DFT results

Ti₃VMn₄ (space group P4/mmm, #123); r2SCAN+rVV10 (remark: doubtful: the average over energy may be far from the value at the Fermi level itself, and can even change the other way); average DOS within approximately ±0.4 eV of the Fermi level 1.006 states/eV per atom
PuWC2 (space group Pnma), neutral Pu vacancy, 32-atom cell; DFT (PBEsol); average DOS within approximately ±0.4 eV of the Fermi level 1.230 states/eV per atom; DOS spin polarization near E_F 10.65 %; total spin moment per cell 4.514 Bohr magnetons
D022 TaAl₃ (space group I4/mmm, #139), Ir_Ta, 1-in-9 replacement; DFT (r2SCAN); average DOS within approximately ±0.4 eV of the Fermi level 0.205 states/eV per atom
PdRh₂Se₄ (space group I4₁/amd, #141); DFT (PBEsol); average DOS within approximately ±0.4 eV of the Fermi level 0.502 states/eV per atom
GdMnSi (space group P4/nmm, #129), neutral V_Si, 24-atom supercell; DFT (PBEsol); average DOS within approximately ±0.4 eV of the Fermi level 0.967 states/eV per atom; DOS spin polarization near E_F -20.73 %; total spin moment per cell 75.32 Bohr magnetons; highest spin moment of any atom 7.144 Bohr magnetons
TiMoSe₃Te (space group P3m1, #156), neutral Te_Ti, 24-atom supercell; SOGGA11; average DOS within approximately ±0.4 eV of the Fermi level 0.326 states/eV per atom
ordered In₀.₅Al₀.₅Se (space group I4/mcm, #140), Te_Se, 1-in-16 replacement; hybrid DFT (HSE06); average DOS within approximately ±0.4 eV of the Fermi level 0.096 states/eV per atom
Pt4SSe5Te2 (space group P3m1); r2SCAN+rVV10; average DOS within approximately ±0.4 eV of the Fermi level 0.290 states/eV per atom
LaYAuZn (space group P4mm), neutral Y vacancy, 32-atom cell; DFT (r2SCAN); average DOS within approximately ±0.4 eV of the Fermi level 0.752 states/eV per atom
MnGaGe (space group P4/nmm), Ta substituting for Ge, 1 in 8; r2SCAN+rVV10; average DOS within approximately ±0.4 eV of the Fermi level 0.464 states/eV per atom; DOS spin polarization near E_F -21.70 %; total spin moment per cell 23.9 Bohr magnetons; highest spin moment of any atom 3.515 Bohr magnetons
Ti₄P₃ (space group I4̄3d, #220), neutral P_Ti, 28-atom supercell; hybrid DFT (HSE06); average DOS within approximately ±0.4 eV of the Fermi level 0.400 states/eV per atom
VMoSi₄ (space group Cmme, #67); DFT (r2SCAN); average DOS within approximately ±0.4 eV of the Fermi level 0.301 states/eV per atom; Young's modulus E in the Hill approximation 380.8 GPa
Ca₅Zn₂Al (space group Fmmm, #69), neutral V_Al, 32-atom supercell; optB88-vdW; average DOS within approximately ±0.4 eV of the Fermi level 0.925 states/eV per atom
Co₅Pd₃ (space group I4/mmm, #139), Ni_Co (next to 8 Co and 4 Pd), dopant: Ni, 20%; r2SCAN-L; average DOS within approximately ±0.4 eV of the Fermi level 1.019 states/eV per atom; DOS spin polarization near E_F -73.52 %; total spin moment per cell 9.034 Bohr magnetons; highest spin moment of any atom 1.877 Bohr magnetons
ScNiCu (space group I4mm, #107), Pd_Cu, 1-in-9 replacement; r2SCAN+rVV10; average DOS within approximately ±0.4 eV of the Fermi level 0.680 states/eV per atom
VMoPt₄Si₆ (space group Pm, #6); hybrid DFT (HSE06); average DOS within approximately ±0.4 eV of the Fermi level 0.163 states/eV per atom
IrCo₇Si₈ (space group R3, #146); r2SCAN+rVV10; average DOS within approximately ±0.4 eV of the Fermi level 0.408 states/eV per atom
Y₂Ni₁₂P₇ (space group P6̄, #174); hybrid DFT (HSE06); average DOS within approximately ±0.4 eV of the Fermi level 0.346 states/eV per atom
Mg₂HfPt₃ (space group P3̄m1, #164); DFT (LDA); average DOS within approximately ±0.4 eV of the Fermi level 0.467 states/eV per atom
Ta₂WMo₂S₁₀ (space group Cm, #8); BEEF-vdW; average DOS within approximately ±0.4 eV of the Fermi level 0.349 states/eV per atom
ordered CaAuP₀.₅Sb₀.₅ (space group P3m1, #156); r2SCAN+SOC (remark: doubtful); average DOS within approximately ±0.4 eV of the Fermi level 0.242 states/eV per atom
NbWS₂Te₂, neutral V_W in a sheet, 36-atom supercell; hybrid DFT (HSE06); average DOS within approximately ±0.4 eV of the Fermi level 0.276 states/eV per atom
delta′-NbN (space group P6₃/mmc, #194), Ti_Nb, 1-in-18 replacement; OFR2; average DOS within approximately ±0.4 eV of the Fermi level 0.247 states/eV per atom
NbS (space group P3m1, #156), Cu_Nb, 1-in-18 replacement; DFT (r2SCAN); average DOS within approximately ±0.4 eV of the Fermi level 0.544 states/eV per atom